Calculated properties

rev-vdW-DF2 gives a bilayer of GaSe-type GaInS2 (S-Ga-In-S from the bottom) on GaSe in AbbA CaaC stacking (atomic planes listed from the bottom, A/B/C for anions, layers strained to share one in-plane unit cell) (remark: not checked against measurements) an electrostatic potential difference (vacuum above minus vacuum below) of -334.8 mV, an interlayer shear mode of rigid layers of 14.1 cm⁻¹ and a layer-breathing phonon frequency with the layers treated as rigid of 26.0 cm⁻¹.
optB86b-vdW predicts that a bilayer of GaSe-type Ga2SSe (Se-Ga-Ga-S from the bottom) on GaS midway between AbbA BaaB and AbbA CbbC stacking (sites lettered from the bottom, anions in capitals, strained to a common lattice) (remark: not checked against measurements) has an electrostatic potential difference (vacuum above minus vacuum below) of -245.1 mV.
optB86b-vdW gives a bilayer of ZrSSe (S-Zr-Se from the bottom) in AbC AcB stacking (anion positions in capital letters, lowest atomic plane first) (remark: not checked against measurements) an electrostatic potential difference (vacuum above minus vacuum below) of 7.0 mV, an interlayer shear mode of rigid layers of 14.3 cm⁻¹ and a layer-breathing phonon frequency with the layers treated as rigid of 34.0 cm⁻¹.
HSE06-D3(BJ) on r2SCAN+rVV10 geometries predicts that a bilayer of PtSSe (Se-Pt-S from the bottom) on SnS2 in AbC BaC stacking (atomic planes listed from the bottom, A/B/C for anions, layers strained to share one in-plane unit cell) (remark: not checked against measurements) has an electrostatic potential difference (vacuum above minus vacuum below) of -882.1 mV.
optB86b-vdW gives a bilayer of GaSe-type GaInS2 (S-Ga-In-S from the bottom) on HfSe2 in AbC AbbA stacking (atomic planes listed from the bottom, A/B/C for anions, layers strained to share one in-plane unit cell) (remark: not checked against measurements) an electrostatic potential difference (vacuum above minus vacuum below) of -344.2 mV, an interlayer shear mode of rigid layers of 16.6 cm⁻¹ and a layer-breathing phonon frequency with the layers treated as rigid of 27.9 cm⁻¹.
rev-vdW-DF2 predicts that a bilayer of SnSSe (Se-Sn-S from the bottom) on GaSe midway between AbbA BcA and AbbA CaB stacking (atomic planes listed from the bottom, A/B/C for anions, layers strained to share one in-plane unit cell) (remark: not checked against measurements) has an electrostatic potential difference (vacuum above minus vacuum below) of -400.4 mV.
HSE06-D3(BJ) on r2SCAN+rVV10 geometries gives a bilayer of BiTeBr (Te-Bi-Br from the bottom) in AbC AbC stacking (sites lettered from the bottom, anions in capitals) (remark: not checked against measurements) an electrostatic potential difference (vacuum above minus vacuum below) of -1724.5 mV.
rev-vdW-DF2 gives single-layer MgBr2 stacked on single-layer GaSe in the parallel AbbA BcA arrangement (atomic planes listed from the bottom, A/B/C for anions, layers strained to share one in-plane unit cell) (remark: not checked against measurements) an electrostatic potential difference (vacuum above minus vacuum below) of 108.3 mV, an interlayer shear mode of rigid layers of 13.3 cm⁻¹ and a layer-breathing phonon frequency with the layers treated as rigid of 27.9 cm⁻¹.
HSE06-D3(BJ) on r2SCAN+rVV10 geometries gives 6L WSe2 (AbA/CaC/AbA/BcB/CaC/AbA) (anion positions in capital letters, lowest atomic plane first) (remark: not checked against measurements) an electrostatic potential difference (vacuum above minus vacuum below) of -138.3 mV and an out-of-plane 2D polarisation (positive upwards) of -1.225 pC/m.
HSE06-D3(BJ) on r2SCAN+rVV10 geometries gives ZnBr2 (CdI2 type) on ZrS2 as a parallel bilayer in the laterally shifted AbC BcA stacking (atomic planes listed from the bottom, A/B/C for anions, layers strained to share one in-plane unit cell) (remark: not checked against measurements) an electrostatic potential difference (vacuum above minus vacuum below) of 38.4 mV.
r2SCAN+rVV10 predicts that an antiparallel bilayer of Bi2SeTe2 in AbCaB CbAcB stacking (anion positions in capital letters, lowest atomic plane first) (remark: not checked against measurements) has an electrostatic potential difference (vacuum above minus vacuum below) of 38.5 mV, a mean on-site electrostatic potential of the top layer with respect to that of the bottom layer of 39.3 mV and a bottom-to-top interlayer electron transfer Δn of -1.38 ×10¹² cm⁻².